Computed values

* Mn2SnF6 (space group P-31m), neutral F vacancy, 27-atom cell: r²SCAN total spin magnetic moment of the cell 29 μ_B, maximum local spin moment 4.394 μ_B
* rhombohedral Au-In-Sn compound Au₂InSn (112̄0) surface (space group R3m, No. 160), thickness t = 7.9 Å: HISS calculated electronic band gap 0.00 eV
* tetragonal manganese oxide MnO₂ (110) surface (space group I4/m, No. 87), thickness t = 20.6 Å: PET-OMat-S (machine-learned potential) (remark: not the ground state) surface energy 0.72 J/m^2
* monoclinic Ge₆S₂SeSn₄Te₇ (space group Pm, No. 6): PBEsol volume 26.1 Å3/atom
* orthorhombic strontium palladium tin arsenide SrPd₂SnAs (space group Cmme, No. 67), Si substituting for As, 1-in-6 replacement: r2SCAN+rVV10 DOS near E_F (about ±0.4 eV) 0.456 states/eV per atom
* ZrRhPdAl (space group I-4m2), (100) surface, 8.3 Å film: PBEsol work function φ 4.03 eV
* monoclinic Ga₂GeMgO₆ (100) surface (space group C2/c, No. 15), thickness t = 8.3 Å: LDA EA 5.19 eV
* TaTi3Cu3 (space group P6mm): r²SCAN volume 14.7 Å3/atom
* ZrAg5 (space group P4/mmm), (110) surface, 8.3 Å film: HSE06 calculated electronic band gap 0.00 eV
* monoclinic strontium calcium lanthanum telluride Sr₂CaLaTe₄ (space group P2/m, No. 10): PBEsol DOS near E_F (about ±0.4 eV) 0.336 states/eV per atom, Voigt–Reuss–Hill shear modulus 24.11 GPa, Hill-averaged Young's modulus 60.88 GPa, highest zone-center phonon frequency of the computed cell 175.1 cm⁻¹, Hill-averaged Poisson ratio 0.263, polycrystalline longitudinal sound velocity 3.748 km s⁻¹
* Mg3Sc6O (space group R-3m), neutral Mg-on-Sc antisite (site 1 of 2), 40-atom cell, from the pure elements: r2SCAN+rVV10 E_form 0.50 eV
* monoclinic Cr-Al compound CrAl₅ (space group C2/c, No. 15), Ga substituting for Al (next to 9 Al and 3 Cr), 1-in-30 replacement: PBEsol cell length a 8.380 Å, lattice parameter b 4.837 Å, c-axis lattice parameter 9.004 Å, ⟨d⟩ from the doped site to its 12 NNs 2.746 Å, lattice volume change on a per-atom basis 0.042 %
* cubic U-Ag-Cu compound UAgCu₄ (space group F4̄3m, No. 216): LDA (remark: not the ground state) DOS near E_F (about ±0.4 eV) 1.568 states/eV per atom, spin polarization P close to the Fermi level 67.13 %, maximum local spin moment 1.223 μ_B
* hexagonal Co-Pd compound Co₂Pd (space group P6̄2m, No. 189): r²SCAN calculated electronic band gap 0.00 eV
* triclinic C₄N₄Nb₅Zr₃ (space group P1, No. 1), neutral C-on-N antisite defect (site 2 of 4), supercell size: 32 atoms, reference: pure elements: r²SCAN E_form 1.80 eV
* monoclinic scandium nickel fluoride ScNiF₅ (space group C2/c, No. 15), neutral Ni vacancy defect, calculated in a cell of 28 atoms: DSH (remark: not the ground state; doubtful: the run may have ended in a false, metastable or unconverged electronic or spin state) calculated largest gap near E_F 4.630 eV, calculated E_LUMO − E_HOMO 4.630 eV, total spin magnetic moment of the cell 4 μ_B, maximum local spin moment 1.855 μ_B
* rhombohedral palladium selenide Pd₂Se₃ (0001) surface (space group R3̄c, No. 167), thickness t = 10.9 Å: r²SCAN average distance from each atom to its closest neighbor 2.542 Å, slab thickness between the outermost nuclei 8.480 Å, minimum atomic pair distance r_min 2.516 Å
* monoclinic AgAuCoNiSn₄ (space group Cm, No. 8): PBEsol formation energy per atom -0.16 eV atom⁻¹
* tetragonal Ca-La-Ni compound Ca₂LaNi (110) surface (space group P4mm, No. 99), thickness t = 5.0 Å: PBEsol calculated electronic band gap 0.00 eV
* Sc3O (space group P63/mcm), neutral C interstitial, 24-atom cell: PBEsol DOS near E_F (about ±0.4 eV) 1.018 states/eV per atom
* HgP2 (space group Cm), Te substituting for P (site 2 of 2), 1 in 24: r2SCAN+D3(BJ) calculated largest gap near E_F 0.276 eV, calculated E_LUMO − E_HOMO 0.000 eV
* hexagonal cobalt molybdenum phosphide CoMoP₂ (space group P6₃/mmc, No. 194), neutral Co-on-P antisite defect, supercell size: 32 atoms, reference: pure elements: SevenNet-l3i5 (machine-learned potential) E_form 1.78 eV
* rhombohedral magnesium zirconium niobium nitride Mg₄ZrNb₃N₈ (space group R3̄m, No. 166), neutral N vacancy defect (next to 3 Mg and 3 Nb), calculated in a cell of 32 atoms: HSE06 DOS near E_F (about ±0.4 eV) 0.214 states/eV per atom
* orthorhombic Ag₃PSe₄ (space group Pmn2₁, No. 31): HISS calculated largest gap near E_F 1.816 eV, calculated E_LUMO − E_HOMO 1.816 eV
* tetragonal Mn-Fe-Pt compound MnFe₂Pt (100) surface (space group I4/mmm, No. 139), thickness t = 3.6 Å: HSE06 (remark: not the ground state) work function φ 4.05 eV
* monoclinic magnesium zirconium niobium oxide MgZrNb₂O₈ (space group P2, No. 3), vanadium substituting for Zr, 1-in-4 replacement: HSE06 ΔE_sub 3.37 eV
* rhombohedral AsAu₃H₃La₃P₂ (space group R3, No. 146): HSE06 calculated electronic band gap 0.65 eV
* orthorhombic P₂Sb₂Ti (space group Amm2, No. 38): PBEsol Sb–neighbour distance averaged over the 2 closest atoms 2.616 Å
* SrTlO2Br (space group P21/m), (001) surface, 16.4 Å film: PBEsol EA 3.65 eV
* Sb2Te5 (space group C2/m), sheet, 2 layers: HISS+SOC IP 5.34 eV
* hexagonal Hf-Ir-In compound HfIrIn (101̄0) surface (space group P6̄2m, No. 189), thickness t = 15.5 Å: HSEsol (remark: doubtful: it includes the strain energy of another functional's geometry) surface energy 2.19 J/m^2
* tetragonal hafnium titanium carbide Hf₇TiC₈ (space group P4/mmm, No. 123), P substituting for C (site 1 of 4), 1-in-16 replacement: r²SCAN cell length a 4.654 Å, c-axis lattice parameter 9.289 Å, ⟨d⟩ from the doped site to its 6 NNs 2.444 Å, lattice volume change on a per-atom basis 2.803 %